DFT results

crystal  space group  system  theory  remark  result
CaRhSb2  P4/nmm  -  DFT-r2SCAN  -  lattice parameter a 4.362 angstrom; c 10.18 angstrom; theoretical density 6.629 g cm⁻³; mean distance to the closest neighbouring atom 2.902 angstrom; minimum interatomic distance 2.618 angstrom
PbCdP2  #122  -  DFT-PBEsol  -  G_H 25.56 GPa; Hill-averaged Young's modulus 66.85 GPa; elastic tensor component C11 78.81 GPa; elastic tensor component C12 47.82 GPa; elastic tensor component C13 47.22 GPa; elastic tensor component C33 79.83 GPa
Ga5Al3Sb8  Cm  -  DFT-HSE06  -  calculated width of the largest electronic gap close to E_F 1.031 eV; calculated ε(lowest unoccupied) − ε(highest occupied) 1.031 eV
SnGe11  #6  neutral vacant Ge site (Va_{Ge}) (site 4 of 11), 24-atom cell  DFT-r2SCAN  doubtful: a label or description may not fit the structure that was computed  mean radial shift ⟨Δr⟩ of the defect's first neighbours (negative if inward) -0.591 angstrom
NiLa2N2  #69  -  rSCAN  -  mean density of states in a window of roughly ±0.4 eV centred on E_F 0.403 states/eV per atom
Fe2PtPd  P4/mmm  (110) surface, 3.8 Å film  DFT-PBEsol  -  mean distance to the closest neighbouring atom 2.522 angstrom; film thickness (nucleus to nucleus) 1.892 angstrom; minimum interatomic distance 2.448 angstrom
pyrite-type GeN2  #205  B atom occupying a N lattice site (B_{N}), 1 in 16  DFT-HSE06  doubtful: it includes the strain energy of another functional's geometry  ΔE_sub 2.5 eV
Cu2AgPS4  #31  Ni atom occupying an Ag lattice site (Ni_{Ag}), 1 in 4  DFT-PBEsol  -  total spin magnetic moment of the cell 1 μB; largest on-site spin moment 0.526 μB
Tl2AgPdCl6  #225  neutral Tl antisite on the Ag site (Tl_{Ag}), 40-atom cell  DFT (LDA)  -  mean density of states in a window of roughly ±0.4 eV centred on E_F 0.223 states/eV per atom
hcp Ru  P63/mmc  -  HSEsol  -  mean density of states in a window of roughly ±0.4 eV centred on E_F 0.620 states/eV per atom
Ti2NbGe6  C222  (001) surface, 13.5 Å film  DFT-r2SCAN  -  mean density of states in a window of roughly ±0.2 eV centred on E_F 0.628 states/eV per atom
BiSnSbTe4  #10  -  SG4  -  harmonic average of the effective mass of holes over crystal directions 0.140 m_e
MoW2Nb2Ta(100) surface  #65  9.6 Å film  DFT-r2SCAN  -  E_vac − E_F 3.8 eV
MoPtNi2  I4/mmm  -  DFT-PBEsol  -  Debye temperature from elastic constants 402.3 K
CsBr3  Pnma  (010) surface, 16.4 Å film  r²SCAN+rVV10  -  surface energy 0.2 J/m2
ordered Mg0.5Cd0.5Te(110) surface  #31  11.9 Å film  vdW-DF-cx  -  ionisation energy 5.6 eV
TaLaN2O  #42  Ge atom occupying a N lattice site (Ge_{N}) (4-fold site), 1 in 12  DFT-PBEsol  -  ΔE_sub 5.4 eV
ordered BaSe0.5Te0.5  #123  neutral vacant Ba site (Va_{Ba}) (next to 4 Se and 2 Te), 32-atom cell, from the pure elements  PET-OMat-S (machine-learned potential)  -  defect formation energy 5.8 eV
TiCu2Rb2S4  #132  Cd atom occupying a Cu lattice site (Cd_{Cu}), 1 in 8  DFT-r2SCAN  -  lattice parameter a 5.638 angstrom; c 13.38 angstrom; mean distance between the dopant and its 4 nearest neighbours 2.549 angstrom; volume change per atom 2.365 %
lanthanum yttrium oxide  #187  neutral vacant Y site (Va_{Y}), 30-atom cell  vdW-DF2  -  total spin magnetic moment of the cell 3 μB; largest on-site spin moment 0.215 μB
ZnCaP  #12  -  DFT-PBEsol  -  calculated E_g 0.7 eV
V2S  P4/nmm  -  rev-vdW-DF2  -  cell volume per atom 14 Å³/atom
Ga2AgAsSe2  #119  Sn atom occupying a Ga lattice site (Sn_{Ga}), 1 in 10  DFT (LDA)  doubtful: it includes the strain energy of another functional's geometry  ΔE_sub 1.1 eV
Mn2TiS6  #12  2D sheet, 1 layer  r²SCAN+rVV10  -  ionisation energy 5.9 eV